{"compound": "o-hafnia", "space_group": "Pca21, no. 29", "system": "Zr–vacancy defect pair (Zr_Hf–V_O), charge -1, spin 1/2, on the O site with 4 Hf at a mean 2.18 Å, about C1 symmetry, nucleus: Hf with 6 O at 2.08 to 2.20 Å, 3.33 Å from the atom with the most spin", "method": "PBEsol on HSE06 geometries", "remark": "hardly checked against measurements for such a metal; the electron may be partly the host's own; the orbital term is left out, and may be large; the isotropic part lacks core polarization", "isotropic component of the ¹⁷⁷Hf hyperfine tensor [MHz]": -10.9, "¹⁷⁷Hf anisotropic hyperfine parameter b (A∥ = a + 2b) [MHz]": 3.99}
{"compound": "homogeneous gas-phase protolytic reaction between Rh(CH2CHCH2)(CO)2 and CH3SH producing Rh(CH3S)(CO)2 and CH3CHCH2", "method": "ωB97M-V//ωB97X-D3(BJ)", "κ_Eck at 100 °C for the highest-lying TS": 2.2, "κ_Eck at 200 °C for the highest-lying TS": 1.6, "κ_Eck at 300 °C for the highest-lying TS": 1.4, "κ_Eck at 400 °C for the highest-lying TS": 1.3}
{"compound": "Ge:Cd (Fd-3m, [Cd] = 6.8×10²⁰ cm⁻³, 1.56% of Ge sites)", "system": "periodic array of neutral dopants, at the undoped r2SCAN lattice, no spin-orbit coupling, conduction band edge taken at L", "method": "r2SCAN meta-GGA", "remark": "the same calculation in HSE06 missed its lab check; the band edge that is followed isn't the host's outermost in this method", "calculated hole-induced band gap change in the pristine host (jellium model, equal carrier density) [eV]": 0.015}
{"compound": "hexagonal La2O3", "space_group": "P-3m1", "system": "Mn on La's site, charge +1, spin 3/2, about Cs symmetry, nucleus: Mn with 4 O at 1.76 to 1.83 Å, part of the defect and with the most spin", "method": "DD-PBE0 on HSE06 geometries", "remark": "transition-metal guests' couplings missed their lab check; this charge is never the stable one; the orbital term is left out, and may be large", "isotropic ⁵⁵Mn HFC a_iso [MHz]": -112, "⁵⁵Mn anisotropic hyperfine coupling b (A∥ = a + 2b) [MHz]": -9.93}
{"compound": "a-In-Zn-O (cation ratio In:Zn = 1:5)", "system": "O atom (of those within 4 Å) whose 1s level changes most at an O vacancy (charge +2)", "method": "LAK with a full core hole on r2SCAN geometries", "remark": "such values missed their lab check; a learned potential made the glass; some sites aren't minima in HSE06; some sites include a lasting rearrangement of the glass", "avg. O K-edge XAS ΔE_onset (3 sites bonded to 2 In + 2 Zn, ref. same atom without defect) [eV]": -0.09, "avg. O K-edge XAS ΔE_onset (11 sites bonded to 1 In + 3 Zn, ref. same atom without defect) [eV]": -0.40, "mean O K-edge threshold shift with respect to the defect-free structure at the same site, 9 sites bonded to 4 Zn [eV]": 0.11, "⟨ΔE_centroid⟩ (O K-edge XAS, same atom with defect minus without, mean over 25 sites) [eV]": -0.13, "shift of the intensity-weighted mean energy of the oxygen K-edge absorption from the same atom's defect-free value, minimum over 25 sites [eV]": -0.80, "O K-edge absorption centroid shift relative to the same atom without the defect, maximum over 25 sites [eV]": 0.35}
{"compound": "the reaction Ni(CH3N(CH2)CH2CH2N(CH3)CH3)* → Ni* + CH3N(CH2)CH2CH2N(CH3)CH3* on Al-terminated NiAl(100)", "method": "harmonic transition-state theory on RPBE//rev-vdW-DF2", "remark": "the barrier may be far too high, as the top wasn't joined to the reactant; no saddle, as the path falls straight to the products", "log10 k_f(200 °C) in s⁻¹": 6.5, "log10 k_f(300 °C) in s⁻¹": 7.7, "log10 k_f(400 °C) in s⁻¹": 8.5, "log10 of the reverse rate coefficient in s⁻¹ per surface site at 300 °C, for unit coverages of the reacting species": 10.3}
{"compound": "amorphous indium gallium zinc oxide with an atomic ratio of In:Ga:Zn = 1:1:2", "system": "H atom (of a hydroxyl; nearest O at 1.015 and 1.60 Å; its O has Ga at 1.85 Å (which has 4 O), Zn at 2.20 Å (4 O), In at 2.22 Å (5 O)) at interstitial H (charge +1; as a hydroxyl; nearest metals Ga at 2.5 Å, In at 2.7 Å, Zn at 2.7 Å, Zn at 2.7 Å and Zn at 2.9 Å)", "method": "HSE06 on r2SCAN geometries", "remark": "such values missed their lab check, which had only other elements; a learned potential made the glass", "C_Q (e²qQ/h) of ²H [MHz]": 0.161, "η_Q": 0.05}
{"compound": "(0001)-oriented wurtzite Al0.67Sc0.33N between shorted (111)-oriented aluminum electrodes", "system": "8 cation planes thick, ordered alloy with zigzag chains of the rarer cation, fcc Al strained to fit the film, abrupt single-domain model, polarized from bottom to top, with one N vacancy in the layer of cation plane 5 from the bottom, one per 55 Å², neutral cell, planes counted from the interface that the polarization points away from", "method": "r2SCAN+rVV10", "remark": "not checked against measurements; an electrode reconstructed", "local cation–anion polar displacement normal to the interface at cation plane 1 [angstrom]": 0.44, "local cation–anion polar displacement normal to the interface at cation plane 2 [angstrom]": 0.45, "local cation–anion polar displacement normal to the interface at cation plane 3 [angstrom]": 0.45, "local cation–anion polar displacement normal to the interface at cation plane 4 [angstrom]": 0.45, "local cation–anion polar displacement normal to the interface at cation plane 5 [angstrom]": 0.50, "local cation–anion polar displacement normal to the interface at cation plane 6 [angstrom]": 0.55}
{"compound": "amorphous Si3N4 slab with 4.3 F/nm² and 4.3 NH/nm² on its surface", "system": "C atom (bonded to 3 H and Al; one of 2 alike) of intact adsorbed AlMe2Cl, coverage 0.86 per nm²", "method": "r2SCAN ΔSCF on r2SCAN+rVV10 geometries", "remark": "not checked against measurements; one small patch, and a learned potential made the glass; the surface is metastable, as it has a lower form", "C 1s photoelectron binding-energy shift ΔE_b, taking C bonded to 3 H and Al in gaseous AlCl(CH3)2 as zero [eV]": -2.20, "initial-state C 1s core-level binding-energy shift (reference: C bonded to 3 H and Al in gaseous AlMe2Cl) [eV]": -1.32, "screening contribution to the C 1s CLS relative to gas-phase DMACl (C bonded to 3 H and Al) [eV]": -0.88}
{"compound": "C (carbon)", "space_group": "Fd-3m, no. 227", "system": "substitutional Re dopant, charge +1, spin 1, about Td symmetry, nucleus: C with 4 C at 1.52 to 1.55 Å, 3.93 Å from the atom with the most spin, mean of 12 alike", "method": "PBEsol on HSE06 geometries", "isotropic HFCC for ¹³C [MHz]": 1.72, "dipolar part of the ¹³C hyperfine interaction, (A∥ − A_iso)/2 [MHz]": 0.55, "local spin population from Voronoi analysis [electrons]": 0.005}
{"compound": "polar Pca2₁ Hf0.5Zr0.5O2 containing Ba on 3.12% of cation sites together with compensating O-site vacancies on 1.56% of O sites", "system": "(111) film at -1% biaxial strain, one quasi-random Zr16Hf15BaO63 cell, uniform polarization reversal with oxygen crossing the cation planes, through Pbcm", "method": "HSE06 on r2SCAN+rVV10 geometries", "calculated E_g (at the transition state) [eV]": 5.16}
{"compound": "an N vacancy near the interface of Si3N4 on GaN(1-100)", "system": "1.3 Å into the amorphous Si3N4 from interface 2, at a site bonded to 3 Si", "method": "r2SCAN meta-GGA", "remark": "one site in one model; a metastable level in HSE06; the glass itself may hold the carrier; the defect moves or rebonds away from this site; not converged with the cell's size; the same calculation in HSE06 missed its lab check", "ε(+3/+2) − E_VBM, GaN [eV]": 1.37, "ε(+2/+1) − E_VBM, GaN [eV]": 1.36}
{"compound": "CuAu-type As2GaIn", "system": "Sb on the Ga site, net spin 0 μB at charge +2 and 1 μB at charge +1", "method": "HSE06 hybrid DFT", "remark": "such energies were too low in their lab check", "Franck-Condon photoionization energy for electron release from charge +1 [eV]": 0.30, "E_em for hole capture at q = +1 (vertical, if radiative) [eV]": 0.33}
{"compound": "a-In-Zn-O (cation ratio In:Zn = 1:2)", "system": "Zn atom (bonded to 4 O; 3.41 Å from the defect) at interstitial H (charge -1; as H on metal; nearest metals Zn at 1.9 Å, In at 1.9 Å, Zn at 1.9 Å, Zn at 3.2 Å and Zn at 3.2 Å)", "method": "LAK on r2SCAN geometries", "remark": "such values missed their lab check; a learned potential made the glass; usually not the lowest form at this charge; includes a lasting rearrangement of the glass; the sign means little, as η is near 1", "electric quadrupole interaction constant C_Q(⁶⁷Zn) [MHz]": 16.2}
{"compound": "Si2N2O", "space_group": "Cmc21", "system": "N on O's site next to O on N's site, charge -1, spin 1/2, about C1 symmetry, nucleus: N with 3 Si at 1.73 to 1.74 Å, 2.69 Å from the atom with the most spin", "method": "HSE06 hybrid DFT", "remark": "this charge is never the stable one", "¹⁴N isotropic hyperfine coupling constant [MHz]": 8.63, "¹⁴N dipolar HFCC A_dip (A∥ = A_iso + 2A_dip) [MHz]": 2.52, "C_Q(¹⁴N) [MHz]": -2.02, "quadrupolar asymmetry parameter η_Q": 0.05, "local spin population from Voronoi analysis [electrons]": 0.057, "s-orbital spin population in the atom's PAW sphere [electrons]": 0.003}
{"compound": "HfZrO4 (HZO)", "space_group": "Pc, no. 7", "system": "W–H defect pair (W_Hf–H_i), net spin 1 μB at charge -2 and 0 μB at charge -3, in a metastable form at charge -3", "method": "DD-r2SCAN + one-dimensional multiphonon theory with HSE06 coupling", "remark": "such values missed their lab check badly, and real capture can be far faster", "σ_n (direct multiphonon, 300 K, q = -2) [cm²]": 9.7e-19}
{"compound": "amorphous indium gallium zinc oxide with an atomic ratio of In:Ga:Zn = 2:1:1", "system": "In atom (neighbours O at 2.08, 2.10, 2.12 and 2.14 Å; nearest metal Ga at 2.99 Å; 1.84 Å from the defect) at an O vacancy with one H 3.4 Å away (charge 0; as H on metal; the missing O was bonded to 3 In and 1 Zn; the metals nearest to the vacant site are Ga at 1.7 Å, In at 1.8 Å, In at 2.3 Å, Zn at 2.9 Å and In at 3.6 Å)", "method": "LAK on r2SCAN geometries", "remark": "not checked against measurements; a learned potential made the glass; the isotropic part lacks core polarization; this form is never the stable one in HSE06", "isotropic hyperfine constant A_iso of ¹¹⁵In [MHz]": 451, "A_min(¹¹⁵In) (hyperfine principal value of smallest magnitude) [MHz]": 423, "intermediate-magnitude principal value of the ¹¹⁵In hyperfine tensor [MHz]": 426, "principal ¹¹⁵In hyperfine coupling constant of greatest magnitude [MHz]": 504}
{"compound": "WSSe bilayer in the midpoint stacking of AbA BcB and AbA CaC, layers S-W-Se (lower) and Se-W-S (upper) counted from the bottom", "system": "at +4% biaxial strain, sites lettered from the bottom, anions in capitals", "method": "rev-vdW-DF2", "remark": "not checked against measurements; sensitive to the choice of valence shells", "stacking energy relative to AbA BcB [meV per unit cell]": 17.30, "vertical distance between the nearest atomic planes of adjacent layers [angstrom]": 3.293}
{"compound": "α-Al2O3", "space_group": "R-3c", "system": "Zn on Al's site, net spin 1 μB at charge 0 and 0 μB at charge -1", "method": "HISS", "remark": "the carrier changes its orbital on the way; from an extrapolated curve; such barriers missed their lab check, and real ones can be far lower", "height of the crossing point above the initial-state minimum in the configuration coordinate diagram, hole capture at q = -1 [eV]": 0.01}
{"compound": "the reaction Mo((CH3)3CN)2(N(CH3)2)2* → Mo((CH3)3CN)2(CH3NCH2)(N(CH3)2)* + H* on Si-terminated tetragonal MoSi2(112) precovered with 4.8 CH3 per nm²", "system": "1.65 nm² cell", "method": "optB88-vdW//rev-vdW-DF2", "remark": "the same calculation in rev-vdW-DF2 missed its lab check on clean surfaces' barriers; the barrier may be too high, as the path starts above the reactants' lowest state; the surface itself rearranges; the layer rearranges into a higher form than its reference, and a lower one may exist; it binds differently on the clean surface", "ΔΔE_TS (covered − clean, each vs. gas phase) [eV]": 2.79}
{"compound": "MgZnO2 (Pmc21) with 6.25% of the Zn sites occupied by Nb (1.3×10²¹ cm⁻³)", "system": "ordered alloy, periodic array of neutral dopants, at the undoped r2SCAN lattice, no spin-orbit coupling", "method": "HSE06 on r2SCAN geometries", "remark": "not checked against measurements", "VBM energy of the doped crystal relative to the pristine VBM, after alignment at the host cores [eV]": -0.061, "spectral weight P_Km(k) of the valence band edge state [%]": 87, "fraction of the valence band edge state on niobium [%]": 0.1, "doping-induced conduction band edge shift (aligned at the host cores) [eV]": -0.166, "remaining spectral weight at the bottom of the conduction band [%]": 96, "Nb character of the CBM [%]": 1.6}
{"compound": "Na2Si2O5 glass", "system": "reaction Si-O + HF → Si-F + H-O of one molecule with one Si-O bond, at one 1.64 Å bond picked as typical, with the attacked Si bonded to 4 O, and the leaving O to 2 Si at an angle of 130° to the bond", "method": "r2SCAN on r2SCAN+rVV10 geometries", "remark": "not checked against measurements; a learned potential made the glass; other bonds change too; the search is unsure in glasses with a metal", "energy of the pre-reaction complex relative to the gas-phase molecule and the bare glass [eV]": -0.99}
{"compound": "clean Si(001)-2×1", "system": "band of the bend of SiH bonded to C and two Si (mixed with the antisymmetric Si-C stretch of C bonded to four Si; skeletal bend at C bonded to four Si; the lower in wavenumber of 2 such; one mode per cell) at the reacting site after the step SiH2Cl2(g) → SiHCl2* + H* (at the two atoms of one dimer (bare Si and bare C)), 2.4 nm² cell", "method": "r2SCAN+rVV10", "remark": "the product may have lower forms; less sure, as it couples to atoms that were held", "share of the assigned vibration in the band [%]": 38}
{"compound": "Mo(110) with 0.5 ML O in threefold hollows, (2×1)", "system": "one impact of a neutral 25 eV Kr atom, incident along the normal, on a line that passes 0.97 Å from Mo 0.1 Å below the top and 1.70 Å from Mo at the top, slab at 0 K, at the moment of the greatest force on the projectile", "method": "PBEsol on r2SCAN geometries", "remark": "not checked against measurements; one trajectory, not a mean", "potential energy relative to the slab at rest and the projectile at infinity [eV]": 11.45}
{"compound": "monoclinic ZrO2", "space_group": "P21/c", "system": "Ga on Zr's site, net spin 2 μB at charge +1 and 1 μB at charge 0, in a metastable form at charge 0", "method": "r2SCAN meta-GGA", "remark": "the same atoms are lower as another defect; the host also self-traps holes; from an extrapolated curve; such barriers missed their lab check, and real ones can be far lower", "height of the crossing point above the initial-state minimum in the configuration coordinate diagram, hole capture at q = 0 [eV]": 0.21, "Marcus-theory energy barrier to hole capture, initial charge 0 [eV]": 0.22}
{"compound": "bare Pt(111)", "system": "ordered monolayer of the amine C4H11N (R-NH2 → RNH2*, R = butyl)", "method": "rev-vdW-DF2", "remark": "not checked against measurements; a small difference, which magnifies errors", "reaction energy per additional molecule as coverage goes from 3.75 to 4.28 nm⁻² (negative if favourable) [eV]": -0.7, "reaction energy per additional molecule as coverage goes from 4.28 to 5.00 nm⁻² (negative if favourable) [eV]": -0.9}
{"compound": "rutile germania", "system": "As on the Ge site, net spin 1 μB at charge 0 and 0 μB at charge -1", "method": "HISS", "remark": "one charge is never the lowest (negative U); such values missed their lab check", "E(q = 0, R_eq of q = -1) − E(q = 0, R_eq of q = 0) [eV]": 1.32, "Huang–Rhys factor in charge state 0, starting from the geometry of charge state -1": 18, "effective mode energy in charge state 0, one-dimensional 0/-1 configuration coordinate [meV]": 67, "E(q = -1, R_eq of q = 0) − E(q = -1, R_eq of q = -1) [eV]": 1.30, "Huang–Rhys factor in charge state -1, starting from the geometry of charge state 0": 18, "effective mode energy in charge state -1, one-dimensional 0/-1 configuration coordinate [meV]": 69}
{"compound": "the reaction SiH4* → SiH3* + H* on Si-terminated Mo3Si(110) precovered with 17.7 F per nm²", "system": "1.35 nm² cell", "method": "rev-vdW-DF2", "remark": "this method missed its lab check on clean surfaces' barriers; the barrier may be too high, as the path starts above the reactants' lowest state; the surface itself rearranges; the layer rearranges into a higher form than its reference, and a lower one may exist; it binds differently on the clean surface", "ΔΔE_TS (covered − clean, each vs. gas phase) [eV]": 3.28}
{"compound": "Al substituting for Si at the coincidence interface of tetragonal MoSi2(110) with Ru(0001)", "system": "one solute atom per 1.24 nm², matched at 7:19 surface cells, rotated by 4.2°, Ru strained by 1.6% and 1.3%", "method": "RPBE", "remark": "not checked against measurements; an idealized interface, with no sites tried inside the Ru", "lowest segregation energy, referenced to a substitutional site in bulk MoSi2 (negative values favour segregation) [eV]": -0.11}
{"compound": "α-quartz silicon dioxide", "space_group": "P3221, no. 154", "system": "Ga–Ge defect pair (Ga_Si–Ge_Si), charge +1, spin 1, about C1 symmetry, nucleus: O with 2 Si at 1.59 to 1.64 Å, 4.88 Å from the atom with the most spin", "method": "DD-PBE0 on HSE06 geometries", "Fermi contact hyperfine coupling a_iso of ¹⁷O [MHz]": -1.81, "A_dip(¹⁷O) (A∥ = A_iso + 2A_dip) [MHz]": -4.45, "e²qQ/h for ¹⁷O [MHz]": -5.28, "local spin population from Voronoi analysis [electrons]": 0.044}
{"compound": "Ga2O3 in the amorphous phase", "system": "O atom (bonded to 3 Ga; 2.57 Å from the defect) at an O vacancy holding one H (charge +1; as H on metal; the missing O was bonded to 3 Ga; nearest metals Ga at 1.8 Å, Ga at 2.2 Å, Ga at 2.3 Å, Ga at 3.1 Å and Ga at 3.6 Å)", "method": "r2SCAN meta-GGA", "remark": "not checked against measurements; a learned potential made the glass; without the cell's charged background, about 0.2 eV higher per unit of positive charge; with the core hole its sign may differ", "O 1s BE shift (initial state only) vs. mean O BE of the defect-free film [eV]": 0.28, "initial-state ΔBE(O 1s) vs. the same atom without the defect [eV]": -0.19}
{"compound": "h-BN", "space_group": "P63/mmc", "system": "B on N's site next to a vacancy of N, at the measured lattice, charge 0, spin 1/2, about Cs symmetry, nucleus: B with 2 N at 1.43 to 1.46 Å, 3.56 Å from the atom with the most spin", "method": "DD-PBE0 on HSE06 geometries", "isotropic hyperfine parameter a for ¹¹B [MHz]": -7.35, "¹¹B anisotropic hyperfine constant b (A∥ = a + 2b) [MHz]": 1.11, "C_Q(¹¹B) [MHz]": 3.62, "local spin population from Voronoi analysis [electrons]": 0.018}